First-principles data

r²SCAN+rVV10 run on low-density non-crystalline SiO2, reaction Si-O + H2O → Si-OH + H-O of one molecule with one Si-O bond, a single typical 1.63 Å bond between the attacked Si (bound to 4 O) and the leaving O (bound to 2 Si, bond angle 127°) (remark: this method missed its lab check on reaction energies; the glass is a bond-switching model; other bonds change too) finished: reaction energy (from the free gas and the empty glass, negative if favourable) = 0.33 eV
optB88-vdW//rev-vdW-DF2 run on RuF5* + BH2* → RuF4* + BH2F* on Ru(0001) (remark: this method puts whole depositions too far uphill; a bond is so stretched that an adsorbate may be little more than its pieces) finished: reaction energy (each species adsorbed separately) = -1.33 eV
RPBE//rev-vdW-DF2 run on bond scission of adsorbed MoF6 that gives MoF5* and F* on molybdenum (111) (remark: this method puts whole depositions too far uphill) finished: reaction energy (each species adsorbed separately) = -1.73 eV
r²SCAN+rVV10//rev-vdW-DF2 run on the reaction cyclo[CH(O)CH2CH2CHCHCH2CH2CH]* → cod* + O* on Rh(111), cod: 1,5-cyclooctadiene (remark: not checked against measurements; the slab's lower magnetic state isn't used) finished: reaction energy (each species adsorbed separately) = -0.66 eV
rev-vdW-DF2 run on surface reaction Ir(CH2CHCH2)(CO)3(ads) + O(ads) → Ir(CO)3(ads) + CH2CH(CH2)O(ads) on Ir(211) (remark: this method puts whole depositions too far uphill) finished: reaction energy (each species adsorbed separately) = -1.02 eV
rev-vdW-DF2 run on the reaction CoCl* → Co* + Cl* on Co(0001) (remark: this method puts whole depositions too far uphill) finished: reaction energy (each species adsorbed separately) = -0.14 eV
rev-vdW-DF2//r²SCAN+rVV10 run on Si(100) 2×1 with both atoms of every dimer bearing one F, etch step (*Si)2(*SiF)SiF + H(g) → (*Si)(*SiF)SiHF + *Si• (H• breaking the Si-Si back bond), 1.18 nm² surface cell (remark: not checked against measurements) finished: reaction energy (from the separated reactants to the product) = -1.23 eV
r²SCAN+rVV10//rev-vdW-DF2 run on reaction W((CH3)3CN)* + O* → W(CH3C(CH2)(CH3)N)* + OH* on W(110) (remark: this method puts whole depositions too far uphill; a bond is so stretched that an adsorbate may be little more than its pieces; a ligand is bound by another atom than usual) finished: reaction energy (each species adsorbed separately) = 1.11 eV